With r2SCAN, we obtain for a neutral vacancy on the Hf sublattice in Sc4Hf3ZrN8 (scandium hafnium zirconium nitride) (R-3m) (32-atom cell, from the pure elements) a defect formation energy of 3.89 eV.
Calculations on a neutral vacancy on the Ni sublattice (site 2 of 4) in Ti2Ni9Sb (titanium nickel antimonide) (P4/mmm) (48-atom cell, from the pure elements) with HSE06 (remark: doubtful: it includes the strain energy of another functional's geometry) yield a defect formation energy of 2.06 eV.
With AM05, we obtain for a neutral Ba self-interstitial in Ba5SnS6 (barium tin sulfide) (C2/m) (36-atom cell, from the pure elements) (remark: doubtful: it includes the strain energy of another functional's geometry) a defect formation energy of -0.54 eV.
With PBEsol, we obtain for a neutral O self-interstitial in Ba3Zr2O6 (barium zirconium oxide) (I4/mmm) (33-atom cell, from the pure elements) (remark: doubtful: two programs disagree under PBEsol) a defect formation energy of -3.91 eV.
Calculations on a neutral vacancy on the Cl sublattice in KICl2 (C2/c) (32-atom cell, from the pure elements) with PBEsol yield a defect formation energy of 1.79 eV.
Calculations on a neutral Ni-on-Ge antisite in Mn2Ni5Ge (manganese nickel germanide) (Pbam) (32-atom cell, from the pure elements) with r2SCAN yield a defect formation energy of 0.62 eV.
Calculations on a neutral K interstitial in KCuTe (P-6m2) (24-atom cell, from the pure elements) with r2SCAN+rVV10 yield a defect formation energy of 1.58 eV.
With PBEsol, we obtain for a neutral Zn self-interstitial in BaSrZn2 intermetallic (R3m) (28-atom cell, from the pure elements) a defect formation energy of 0.11 eV.
Calculations on a neutral Sr vacancy in Ba2SrIn (P4mm) (32-atom cell, from the pure elements) with HSE06 (remark: doubtful: it includes the strain energy of another functional's geometry) yield a defect formation energy of 1.59 eV.
Calculations on a neutral Cu-on-S antisite (next to 2 Cu, 1 Ga and 1 Mn) in CuMnGaS3 (P1) (36-atom cell, from the pure elements) with r2SCAN yield a defect formation energy of 4.00 eV.
With r2SCAN, we obtain for a neutral Al vacancy (next to 4 P) in Ga2Al2P3As (P3m1) (32-atom cell, from the pure elements) a defect formation energy of 5.10 eV.
Calculations on a neutral Pt-on-Se antisite in PtSeTe (P21/m) (24-atom cell, from the pure elements) with PBEsol yield a defect formation energy of 0.98 eV.
Calculations on the neutral O interstitial in Cs3RbBr4 (cesium rubidium bromide) (I4/mmm) (32-atom cell, from the pure elements) with PBEsol yield a defect formation energy of 0.96 eV.
With PET-OMAD-S (machine-learned potential), we obtain for a neutral Si vacancy (site 7 of 8) in Pt5Ni3Si8 (Pm) (32-atom cell, from the pure elements) a defect formation energy of 1.56 eV.
Calculations on a neutral Si-on-Pd antisite in Ca2Pd2Si (calcium palladium silicide) (Fdd2) (30-atom cell, from the pure elements) with PBEsol yield a defect formation energy of 0.99 eV.
With r2SCAN, we obtain for a neutral vacancy on the Zn sublattice (next to 4 Al and 8 Zn) in Zn3Al intermetallic (P4/mmm) (32-atom cell, Al-rich) (remark: doubtful) a defect formation energy of 0.34 eV.
Calculations on a neutral vacancy on the Sb sublattice in LaYSbO2 (I4mm) (25-atom cell, from the pure elements) with PBEsol (remark: doubtful: the cell's symmetry or starting geometry may have kept it from a lower structure) yield a defect formation energy of 1.18 eV.
Calculations on a neutral vacancy on the Fe sublattice in Mn5FeGe3 (manganese iron germanide) (P6_3/mcm) (36-atom cell, from the pure elements) with PBEsol yield a defect formation energy of 0.61 eV.
With SevenNet-0 (machine-learned potential), we obtain for a neutral vacancy on the C sublattice in Hf6C (hafnium carbide) (P-31m) (28-atom cell, C-rich) a defect formation energy of 2.24 eV.
With PBEsol, we obtain for a neutral vacancy on the Sr sublattice (site 1 of 3) in Sr3TiRuO7 (strontium titanium ruthenium oxide) (I4mm) (48-atom cell, from the pure elements) (remark: doubtful) a defect formation energy of 5.64 eV.
Calculations on a neutral Ge-on-Al antisite in YAlGe (yttrium aluminum germanide) (I4/mmm) (30-atom cell, from the pure elements) with optB88-vdW (remark: doubtful: it includes the strain energy of another functional's geometry) yield a defect formation energy of 0.58 eV.
With r2SCAN, we obtain for a neutral vacancy on the Mg sublattice (next to 4 Pd) in Mg4Pd2Sn5 intermetallic (P2/m) (33-atom cell, from the pure elements) a defect formation energy of 1.52 eV.
Calculations on a neutral As-on-Mn antisite (site 1 of 2) in LiMnAsO5 (P-1) (32-atom cell, from the pure elements) with WC (remark: doubtful: it includes the strain energy of another functional's geometry) yield a defect formation energy of 2.91 eV.
With HSE06, we obtain for a neutral W-on-Ta antisite in TaW2Mo5 (I4/mmm) (32-atom cell, from the pure elements) (remark: doubtful: it includes the strain energy of another functional's geometry) a defect formation energy of 0.57 eV.